When the band of the O-H stretch of hydrogen-bonded OH bonded to Si (the 2nd highest in wavenumber of 4 such; one mode per cell) at the reacting site before the step Si-O-H* + HfCl4 → Si-O-HfCl3* + HCl (earlier: SiCl4 binds at O-H and loses Cl as HCl, then H2O replaces the grafted group's Cl with OH, releasing HCl (three times)) on α-cristobalite SiO<sub>2</sub>(101) with a single-silanol density of 4.9 nm⁻² (1.6 nm² cell) is calculated with r2SCAN+rVV10 (remark: such values missed their lab check in r2SCAN+rVV10), the harmonic wavenumber is 3562 cm^-1 and the harmonic band position after H → D exchange is 2596 cm^-1. We ran harmonic transition-state theory on rev-vdW-DF2 on Si<sub>3</sub>H<sub>8</sub>* → SiH<sub>3</sub>SiH<sub>2</sub>* + SiH<sub>3</sub>* on Co/Si-terminated CoSi(100) with 13.7 Si/nm² preadsorbed (1.17 nm² cell) (remark: this method missed its lab check on clean surfaces' barriers) and found that its lg(k<sub>fwd</sub>/s⁻¹) at 200 °C is 2.6, its lg(k<sub>fwd</sub>/s⁻¹) at 300 °C is 4.3, its lg(k<sub>fwd</sub>/s⁻¹) at 400 °C is 5.5, its log10 of the reverse rate constant in s⁻¹ at 300 °C, per site at unit coverages is -6.3 and its base-10 logarithm of the reactive sticking coefficient at 300 °C is -7.5. We ran DFT-r2SCAN on the Zn<sub>Cu</sub>-H<sub>i</sub> complex in cuprite Cu<sub>2</sub>O (charge 0) and found that its Bader charge on a single Cu atom at 3.4 Å from the defect centre is 0.55 e and its Bader charge on a single O atom at 3.4 Å from the defect centre is -1.10 e. When PH<sub>3</sub> on GaAs(100)-(2×2) whose top layer is As dimers, each capped by one H (coverage 0.78 per nm², intact) is calculated with r2SCAN+rVV10 in VASP (remark: not checked against measurements), the adsorption energy (negative if bound) is -0.31 eV. When the Al<sub>Y</sub> defect in bixbyite Y<sub>2</sub>O<sub>3</sub> (charge -1, spin 1/2, on the Y site with 6 O at a mean 2.28 Å, about C1 symmetry, nucleus: O with 1 Al at 1.85 Å and 3 Y at 2.42 to 2.47 Å, 2.47 Å from the atom with the most spin) is calculated with r2SCAN on HSE06 geometries (remark: in a test radical the isotropic part was over 25% off the all-electron value), the isotropic hyperfine parameter a for ¹⁷O is -21.4 MHz and the electron–nuclear dipolar coupling constant T for ¹⁷O (A∥ = A<sub>iso</sub> + 2T) is -2.45 MHz. We ran RPBE on r2SCAN geometries on the recoil ejection of F from the surface of surface of amorphous HfO<sub>2</sub>, initially bare, with 0.8 HF per nm² added (kick along the outward normal to the F atom, which has 1 F-Hf bond to the surface and lies 0.21 Å below the highest atom, 1.19 nm² cell at 0 K) (remark: not checked against measurements; a learned potential made the glass) and found that its energy required to fully detach neutral F without re-optimisation of any atomic positions is 6.94 eV. When the reaction Ni(tmeda)Cl2* + H* → Ni(tmeda)Cl* + HCl* on Al/Ni-terminated NiAl(110) precovered with 11.0 H per nm² (1.64 nm² cell, tmeda: tetramethylethylenediamine) is calculated with harmonic transition-state theory on rev-vdW-DF2 (remark: this method missed its lab check on clean surfaces' barriers; may be too fast, as any rise to the separated fragments isn't counted), the log₁₀(k<sub>1</sub>/s⁻¹), forward step, per site with θ = 1 for each adsorbed reactant, T = 200 °C is 0.3, the log₁₀(k<sub>1</sub>/s⁻¹), forward step, per site with θ = 1 for each adsorbed reactant, T = 300 °C is 2.6 and the log₁₀(k<sub>1</sub>/s⁻¹), forward step, per site with θ = 1 for each adsorbed reactant, T = 400 °C is 4.2. We ran DFT-r2SCAN on near-interface Ga_Hf in an a-HfO<sub>2</sub>/a-InGaZnO<sub>4</sub> stack (0.6 Å into the amorphous HfO2 from interface 2, at a site bonded to 8 O) (remark: one site in one model; the glass itself may hold the carrier; involves a charge at which the stack's own anions bond to each other; the same calculation in HSE06 missed its lab check) and found that its defect level (+1/-1) above E<sub>V</sub> of a-InGaZnO<sub>4</sub> is 0.67 eV. When Ru(acac)3(ads) on Ru(10-15) at a precoverage of 5.9 Si nm⁻² (1.69 nm² cell, acac: acetylacetonate) is calculated with r2SCAN+rVV10//rev-vdW-DF2 (remark: the same calculation in rev-vdW-DF2 missed its lab check on clean surfaces; the clean surface was searched harder than the layer; it binds differently on the clean surface), the ΔE<sub>ads</sub> relative to the clean surface (positive = weaker adsorption) is 4.18 eV. When P on O's site in alpha-quartz GeO2 (space group P3121) is calculated with DFT-r2SCAN, the number of unpaired electrons (q = +7) is 0.0. When an In atom (bonded to 5 O; 3.47 Å from the defect) at interstitial H (charge -1; as H on metal; nearest metals In at 1.8 Å, Ga at 1.9 Å, Ga at 2.7 Å, Ga at 3.2 Å and In at 3.2 Å) in amorphous mixed oxide of indium, gallium and zinc in the atomic proportions 2:1:1 is calculated with HSE06 on r2SCAN geometries (remark: such values missed their lab check, which had only other elements; a learned potential made the glass; the structure isn't a minimum in HSE06; usually not the lowest form at this charge; includes a lasting rearrangement of the glass), the ¹¹⁵In quadrupole coupling C_Q (eQV_zz/h) is -192 MHz. When an O atom (bonded to 1 In and 2 Ga; 2.95 Å from the defect) at interstitial H (charge +1; as a hydroxyl; nearest metals In at 2.5 Å, In at 2.6 Å, Ga at 2.6 Å, In at 3.0 Å and In at 3.3 Å) in amorphous In-Ga oxide (In:Ga = 2:1) is calculated with DFT-r2SCAN (remark: not checked against measurements; a learned potential made the glass; without the cell's charged background, about 0.2 eV higher per unit of positive charge; with the core hole its sign may differ), the initial-state contribution to the O 1s binding energy shift from the average over O atoms in the defect-free film is 0.26 eV and the initial-state ΔBE(O 1s) vs. the same atom without the defect is 0.06 eV. When the reaction Rh(hfac)(CO)2* → Rh(CO)2* + hfac* on Rh(111) precovered with 11.4 Al per nm² (1.57 nm² cell, hfac: hexafluoroacetylacetonate) is calculated with rev-vdW-DF2 (remark: this method missed its lab check on clean surfaces' barriers; the layer has a lower arrangement that the search missed; the surface itself rearranges; the search may have missed a lower arrangement of the layer), the transition-state energy referenced to the vapour-phase reactant is -4.83 eV. We ran HISS on vanadium (V, which isn't a vacancy) on Si's site next to a vacancy of C in 4H-SiC (space group P63mc) (on the hexagonal site of C and the hexagonal site of Si, net spin 2 μB at charge +1 and 1 μB at charge 0) (remark: the spin is unsure; such values missed their lab check) and found that its E<sub>em</sub> for electron capture at q = +1 (vertical, if radiative) is 1.26 eV, its Franck-Condon photoionization energy for electron release from charge 0 is 2.40 eV, its classical (Franck-Condon) emission energy for radiative hole capture at charge 0 is 1.29 eV and its E<sub>opt</sub> (vertical), hole photoionization to the valence band from charge +1 is 2.42 eV. We ran DFT-HSE06 on the Mg<sub>B</sub>-O<sub>N</sub> complex in hexagonal BN (at the measured lattice, charge -1, spin 1/2, about Cs symmetry, nucleus: N with 3 B at 1.45 to 1.50 Å, 4.05 Å from the atom with the most spin, mean of 2 alike) and found that its ¹⁴N isotropic hyperfine coupling constant is 1.21 MHz, its axial part b of the ¹⁴N hyperfine interaction (A∥ = a<sub>iso</sub> + 2b) is 0.18 MHz, its quadrupolar coupling constant C<sub>Q</sub> for nitrogen-14 is 0.49 MHz, its asymmetry of the EFG tensor is 0.56, its spin-up minus spin-down electron count in the atom's Voronoi cell is 0.003 electrons and its N<sub>p</sub>↑ − N<sub>p</sub>↓ in the atom's PAW sphere is 0.001 electrons. When a Ga atom (bonded to 4 O; 3.71 Å from the defect) at an O vacancy with one H 2.1 Å away (charge -1; as H on metal; the missing O was bonded to 2 In, 1 Ga and 1 Zn; the metals nearest to the vacant site are In at 1.3 Å, In at 2.1 Å, Ga at 2.3 Å, Zn at 2.7 Å and Ga at 3.4 Å) in amorphous InGaZnO<sub>4</sub> cooled from the melt at 3 K/ps is calculated with HSE06 on r2SCAN geometries (remark: such values missed their lab check; a learned potential made the glass; metals trap two of the electrons, and in HSE06 such forms are almost never as stable as charge +1), the gallium-71 quadrupolar coupling C_Q is 24.1 MHz.